Calculated properties

Compound & System & Theory & Remark & Result \\
\hline
free pair of neutral niobium and tungsten atoms & classical trajectories on the repulsive branch of the lowest potential curve found, W impinging on stationary Nb, laboratory impact energy & scalar-relativistic r²SCAN & not checked against measurements & nuclear contribution to the stopping cross section at 298 eV 618 eV Å²; nuclear contribution to the stopping cross section at 894 eV 1270 eV Å²; nuclear contribution to the stopping cross section at 2979 eV 2510 eV Å²; nuclear contribution to the stopping cross section at 8936 eV 4220 eV Å² \\
an isolated pair of neutral V and W atoms & lowest electronic state found, classical scattering by the repulsive part of the potential, V striking W at rest, by laboratory energy & scalar-relativistic r²SCAN & not checked against measurements & nuclear contribution to the stopping cross section at 128 eV 166 eV Å²; nuclear contribution to the stopping cross section at 383 eV 332 eV Å²; nuclear contribution to the stopping cross section at 1277 eV 648 eV Å²; nuclear contribution to the stopping cross section at 3831 eV 1060 eV Å² \\
free pair of neutral fluorine and thallium atoms & classical trajectories on the repulsive branch of the lowest potential curve found, Tl impinging on stationary F, laboratory impact energy & scalar-relativistic r²SCAN & not checked against measurements & nuclear contribution to the stopping cross section at 1176 eV 633 eV Å²; nuclear contribution to the stopping cross section at 3527 eV 1150 eV Å²; nuclear contribution to the stopping cross section at 11758 eV 1980 eV Å²; nuclear contribution to the stopping cross section at 35273 eV 2900 eV Å² \\
free pair of neutral iron and strontium atoms & classical trajectories on the repulsive branch of the lowest potential curve found, Fe impinging on stationary Sr, laboratory impact energy & scalar-relativistic r²SCAN & not checked against measurements & nuclear contribution to the stopping cross section at 164 eV 285 eV Å²; nuclear contribution to the stopping cross section at 491 eV 549 eV Å²; nuclear contribution to the stopping cross section at 1637 eV 1030 eV Å²; nuclear contribution to the stopping cross section at 4912 eV 1580 eV Å² \\
isolated neutral Te–Te atom pair & lowest electronic state found, classical scattering by the repulsive part of the potential, Te striking Te at rest, by laboratory energy & scalar-relativistic r²SCAN & not checked against measurements & nuclear contribution to the stopping cross section at 200 eV 595 eV Å²; nuclear contribution to the stopping cross section at 600 eV 1140 eV Å²; nuclear contribution to the stopping cross section at 2000 eV 2140 eV Å²; nuclear contribution to the stopping cross section at 6000 eV 3420 eV Å² \\
free pair of neutral argon and manganese atoms & classical trajectories on the repulsive branch of the lowest potential curve found, Mn impinging on stationary Ar, laboratory impact energy & scalar-relativistic r²SCAN & not checked against measurements & nuclear contribution to the stopping cross section at 238 eV 372 eV Å²; nuclear contribution to the stopping cross section at 713 eV 641 eV Å²; nuclear contribution to the stopping cross section at 2375 eV 1100 eV Å²; nuclear contribution to the stopping cross section at 7126 eV 1530 eV Å² \\
an isolated pair of neutral Rb and Cd atoms & lowest electronic state found, classical scattering by the repulsive part of the potential, Rb striking Cd at rest, by laboratory energy & scalar-relativistic r²SCAN & not checked against measurements & nuclear contribution to the stopping cross section at 176 eV 434 eV Å²; nuclear contribution to the stopping cross section at 528 eV 812 eV Å²; nuclear contribution to the stopping cross section at 1760 eV 1530 eV Å²; nuclear contribution to the stopping cross section at 5281 eV 2390 eV Å² \\
an isolated pair of neutral Ga and I atoms & lowest electronic state found, classical scattering by the repulsive part of the potential, Ga striking I at rest, by laboratory energy & scalar-relativistic r²SCAN & not checked against measurements & nuclear contribution to the stopping cross section at 155 eV 331 eV Å²; nuclear contribution to the stopping cross section at 465 eV 628 eV Å²; nuclear contribution to the stopping cross section at 1549 eV 1170 eV Å²; nuclear contribution to the stopping cross section at 4648 eV 1840 eV Å² \\
free pair of neutral magnesium and tellurium atoms & classical trajectories on the repulsive branch of the lowest potential curve found, Mg impinging on stationary Te, laboratory impact energy & scalar-relativistic r²SCAN & not checked against measurements; the basis may hold a barely bound electron too tightly & nuclear contribution to the stopping cross section at 3571 eV 523 eV Å² \\
free pair of neutral aluminum and ruthenium atoms & classical trajectories on the repulsive branch of the lowest potential curve found, Al impinging on stationary Ru, laboratory impact energy & scalar-relativistic r²SCAN & not checked against measurements & nuclear contribution to the stopping cross section at 127 eV 151 eV Å²; nuclear contribution to the stopping cross section at 380 eV 275 eV Å²; nuclear contribution to the stopping cross section at 1267 eV 452 eV Å²; nuclear contribution to the stopping cross section at 3801 eV 650 eV Å² \\
free pair of neutral vanadium and cadmium atoms & classical trajectories on the repulsive branch of the lowest potential curve found, Cd impinging on stationary V, laboratory impact energy & scalar-relativistic r²SCAN & not checked against measurements & nuclear contribution to the stopping cross section at 321 eV 591 eV Å²; nuclear contribution to the stopping cross section at 962 eV 1070 eV Å²; nuclear contribution to the stopping cross section at 3207 eV 1930 eV Å²; nuclear contribution to the stopping cross section at 9620 eV 3010 eV Å² \\
free pair of neutral selenium and lanthanum atoms & classical trajectories on the repulsive branch of the lowest potential curve found, La impinging on stationary Se, laboratory impact energy & scalar-relativistic r²SCAN & not checked against measurements & nuclear contribution to the stopping cross section at 276 eV 682 eV Å²; nuclear contribution to the stopping cross section at 828 eV 1260 eV Å²; nuclear contribution to the stopping cross section at 2759 eV 2280 eV Å²; nuclear contribution to the stopping cross section at 8277 eV 3600 eV Å² \\
free pair of neutral sulfur and silver atoms & classical trajectories on the repulsive branch of the lowest potential curve found, S impinging on stationary Ag, laboratory impact energy & scalar-relativistic r²SCAN & not checked against measurements & nuclear contribution to the stopping cross section at 130 eV 171 eV Å²; nuclear contribution to the stopping cross section at 389 eV 323 eV Å²; nuclear contribution to the stopping cross section at 1297 eV 573 eV Å²; nuclear contribution to the stopping cross section at 3892 eV 832 eV Å² \\
free pair of neutral neon and iron atoms & classical trajectories on the repulsive branch of the lowest potential curve found, Ne impinging on stationary Fe, laboratory impact energy & scalar-relativistic r²SCAN & not checked against measurements & nuclear contribution to the stopping cross section at 136 eV 135 eV Å²; nuclear contribution to the stopping cross section at 408 eV 221 eV Å²; nuclear contribution to the stopping cross section at 1361 eV 351 eV Å²; nuclear contribution to the stopping cross section at 4084 eV 481 eV Å² \\
free pair of neutral vanadium and ruthenium atoms & classical trajectories on the repulsive branch of the lowest potential curve found, V impinging on stationary Ru, laboratory impact energy & scalar-relativistic r²SCAN & not checked against measurements & nuclear contribution to the stopping cross section at 150 eV 237 eV Å²; nuclear contribution to the stopping cross section at 451 eV 469 eV Å²; nuclear contribution to the stopping cross section at 1504 eV 902 eV Å²; nuclear contribution to the stopping cross section at 4512 eV 1400 eV Å² \\
free pair of neutral beryllium and tungsten atoms & classical trajectories on the repulsive branch of the lowest potential curve found, Be impinging on stationary W, laboratory impact energy & scalar-relativistic r²SCAN & not checked against measurements & nuclear contribution to the stopping cross section at 105 eV 22.0 eV Å²; nuclear contribution to the stopping cross section at 315 eV 37.2 eV Å²; nuclear contribution to the stopping cross section at 1049 eV 58.0 eV Å²; nuclear contribution to the stopping cross section at 3147 eV 76.8 eV Å² \\
free pair of neutral calcium and strontium atoms & classical trajectories on the repulsive branch of the lowest potential curve found, Ca impinging on stationary Sr, laboratory impact energy & scalar-relativistic r²SCAN & not checked against measurements & nuclear contribution to the stopping cross section at 146 eV 279 eV Å²; nuclear contribution to the stopping cross section at 437 eV 484 eV Å²; nuclear contribution to the stopping cross section at 1457 eV 791 eV Å²; nuclear contribution to the stopping cross section at 4372 eV 1140 eV Å² \\
free pair of neutral zinc and krypton atoms & classical trajectories on the repulsive branch of the lowest potential curve found, Zn impinging on stationary Kr, laboratory impact energy & scalar-relativistic r²SCAN & not checked against measurements & nuclear contribution to the stopping cross section at 178 eV 348 eV Å²; nuclear contribution to the stopping cross section at 534 eV 640 eV Å²; nuclear contribution to the stopping cross section at 1780 eV 1200 eV Å²; nuclear contribution to the stopping cross section at 5341 eV 1860 eV Å² \\
free pair of neutral indium and tellurium atoms & classical trajectories on the repulsive branch of the lowest potential curve found, Te impinging on stationary In, laboratory impact energy & scalar-relativistic r²SCAN & not checked against measurements & nuclear contribution to the stopping cross section at 211 eV 582 eV Å²; nuclear contribution to the stopping cross section at 633 eV 1150 eV Å²; nuclear contribution to the stopping cross section at 2111 eV 2180 eV Å²; nuclear contribution to the stopping cross section at 6334 eV 3520 eV Å² \\
free pair of neutral nitrogen and neon atoms & classical trajectories on the repulsive branch of the lowest potential curve found, Ne impinging on stationary N, laboratory impact energy & scalar-relativistic r²SCAN & not checked against measurements & nuclear contribution to the stopping cross section at 244 eV 169 eV Å²; nuclear contribution to the stopping cross section at 732 eV 271 eV Å²; nuclear contribution to the stopping cross section at 2441 eV 381 eV Å²; nuclear contribution to the stopping cross section at 7322 eV 394 eV Å² \\
free pair of neutral arsenic and krypton atoms & classical trajectories on the repulsive branch of the lowest potential curve found, Kr impinging on stationary As, laboratory impact energy & scalar-relativistic r²SCAN & not checked against measurements & nuclear contribution to the stopping cross section at 212 eV 470 eV Å²; nuclear contribution to the stopping cross section at 636 eV 842 eV Å²; nuclear contribution to the stopping cross section at 2118 eV 1510 eV Å²; nuclear contribution to the stopping cross section at 6355 eV 2370 eV Å² \\
an isolated pair of neutral Kr and Ta atoms & lowest electronic state found, classical scattering by the repulsive part of the potential, Ta striking Kr at rest, by laboratory energy & scalar-relativistic r²SCAN & not checked against measurements & nuclear contribution to the stopping cross section at 316 eV 697 eV Å²; nuclear contribution to the stopping cross section at 948 eV 1310 eV Å²; nuclear contribution to the stopping cross section at 3159 eV 2430 eV Å²; nuclear contribution to the stopping cross section at 9478 eV 4060 eV Å² \\
an isolated pair of neutral N and Cd atoms & lowest electronic state found, classical scattering by the repulsive part of the potential, Cd striking N at rest, by laboratory energy & scalar-relativistic r²SCAN & not checked against measurements & nuclear contribution to the stopping cross section at 903 eV 488 eV Å²; nuclear contribution to the stopping cross section at 2708 eV 851 eV Å²; nuclear contribution to the stopping cross section at 9026 eV 1420 eV Å²; nuclear contribution to the stopping cross section at 27077 eV 1900 eV Å² \\
free pair of neutral barium and lanthanum atoms & classical trajectories on the repulsive branch of the lowest potential curve found, La impinging on stationary Ba, laboratory impact energy & scalar-relativistic r²SCAN & not checked against measurements & nuclear contribution to the stopping cross section at 201 eV 672 eV Å²; nuclear contribution to the stopping cross section at 603 eV 1230 eV Å²; nuclear contribution to the stopping cross section at 2011 eV 2180 eV Å²; nuclear contribution to the stopping cross section at 6034 eV 3470 eV Å² \\